Al2O3 on 4H-SiC(0001), Al atom (bonded to 1 O at 1.79 Å, 1 C at 1.99 Å and 2 Al at 2.57 to 2.59 Å; 1.2 Å from the defect's centre; 1.2 Å into the amorphous Al2O3 from the interface at the C face (000-1) of 4H-SiC) at an O vacancy (charge -1; spin moment 1 μB; 1.8 Å into the amorphous Al2O3 from the interface at the C face (000-1) of 4H-SiC) in a stack / HSE06 (remark: one small model of the interface) / ground-state intrinsic atomic orbital (IAO) charge on the aluminum atom 0.49 e
all-amorphous Al2O3-on-SiO2 stack, Al atom (bonded to 4 O at 1.73 to 1.85 Å; 2.3 Å from the defect's centre; 3.6 Å into the amorphous Al2O3 from the interface) at an O vacancy (charge 0; 5.2 Å into the amorphous Al2O3 from the interface) in a stack / HSE06 (remark: one small model of the interface) / ground-state intrinsic atomic orbital (IAO) charge on the aluminum atom 1.27 e
amorphous Al2O3 on amorphous InGaZnO4, Al atom (bonded to 3 O at 1.71 to 1.75 Å and 1 N at 2.05 Å; bonded to the added N; 2.1 Å into the amorphous Al2O3 from the interface) at an O vacancy with 2 N in place of 2 O beside it (charge +6; 0.1 Å into the amorphous Al2O3 from the interface) in a stack / HSE06 (remark: one small model of the interface; includes a wider rearrangement of the stack; an unsure alignment; atoms move off their sites) / ground-state intrinsic atomic orbital (IAO) charge on the aluminum atom 1.38 e